Computed values

RhNpRuO6 (space group P-31c) was studied in r²SCAN+U, where its mean atomic volume equals 11.4 Å³ per atom.